Computed values

α-Al2O3 [R-3c], C on Al's site next to Zn on Al's site, charge -1, spin 1/2, about C1 symmetry, nucleus: Al with 6 O at 1.76 to 2.22 Å, 3.21 Å from the atom with the most spin by HSE06 (remark: the isotropic part lacks core polarization) → ²⁷Al principal hyperfine constant Aii (smallest in magnitude) 11.1 MHz, principal ²⁷Al hyperfine coupling of second-largest magnitude 11.3 MHz, aluminum-27 A-tensor principal value with the largest magnitude 15.1 MHz
aluminium nitride, aluminum-site lithium, charge +1, spin 3/2, about C3v symmetry, nucleus: Al with 4 N at 1.87 to 1.91 Å, 3.14 Å from the atom with the most spin, mean of 3 alike by HSE06 (remark: the isotropic part lacks core polarization) → ²⁷Al principal hyperfine constant Aii (smallest in magnitude) -1.58 MHz, principal ²⁷Al hyperfine coupling of second-largest magnitude -2.42 MHz, aluminum-27 A-tensor principal value with the largest magnitude -2.76 MHz